Calculated properties

When a neutral vacant La site (Va_La) in La2Sc2Bi2P (space group I4/mmm) (35-atom host supercell) is calculated with DFT-HSE06, the electronic density of states near the Fermi level (within about 0.4 eV) is 0.601 states/eV per atom.
When L12 FePd3 (space group Pm-3m) is calculated with DFT-PBEsol (remark: doubtful: the average over energy may be far from the value at the Fermi level itself, and can even change the other way), the electronic density of states near the Fermi level (within about 0.4 eV) is 1.027 states/eV per atom and the spin polarisation of the electronic states near the Fermi level is -49.30 %.
When TaMoN2 (space group P-3m1) is calculated with DFT-PBEsol (remark: without LO-TO splitting), the highest optical phonon frequency at Γ is 606 cm^-1.
When a film, in (100) orientation, of TiSiSb (thickness: approx. 9 Å, indexing: ordered cell, substitution: Hf for outermost Ti) is calculated with DFT-HSE06, the theoretical VBM–CBM gap is 0.00 eV.
When ScZrZn2 (space group P4/mmm) is calculated with DFT-r2SCAN, the length of lattice vector a is 3.278 Å and the cell parameter along the c axis is 6.836 Å.
When Zr substituting for Sc (next to 3 Al, 4 Cu, 1 Ir and 6 Sc) in Sc4IrCu2Al (space group R-3m) (1 in 16) is calculated with GAM, the electronic density of states near the Fermi level (within about 0.4 eV) is 0.692 states/eV per atom.
We ran OFR2 on Pd3Au2Al (space group Cmmm) (remark: doubtful: it includes the strain energy of another functional's geometry) and found that its heat of formation is -0.45 eV/atom.
We ran r²SCAN+SOC on a neutral vacant Zn site (Va_Zn) (5-fold site) in BaPtZn3 (space group I4mm) (25-atom host supercell) and found that its electronic density of states near the Fermi level (within about 0.4 eV) is 0.461 states/eV per atom.
When Be replacing Cu (Be_Cu) (4-fold site) in Cu4O3 (space group I41/amd) (12.5% Be doping) is calculated with DFT-PBEsol (remark: doubtful: the cells may be in different spin or electronic states, so their differences needn't come from the stated change), the electronic density of states near the Fermi level (within about 0.4 eV) is 0.350 states/eV per atom, the spin polarisation of the electronic states near the Fermi level is -18.88 %, the total spin moment m_s of the cell is 0.842 μ_B and the maximum atom-resolved spin moment is 0.380 μ_B.
We ran r²SCAN+rVV10 on a (001) slab of Ru4Ni (space group Immm) (t_film = 6.5 Å) and found that its electronic density of states near the Fermi level (within about 0.2 eV) is 1.084 states/eV per atom.
When Mn2Pt6Ni (space group Fmmm) is calculated with DFT-HSE06 (remark: not the ground state), the theoretical VBM–CBM gap is 0.00 eV.
When S substituting for Cl (site 1 of 2) in Rb2ReFCl5 (space group I4mm) (1 in 20) is calculated with DFT-HSE06, the theoretical largest energy gap near the Fermi level is 1.894 eV, the theoretical highest occupied to lowest unoccupied eigenvalue gap is 1.894 eV, the total spin moment m_s of the cell is 9 μ_B and the maximum atom-resolved spin moment is 1.653 μ_B.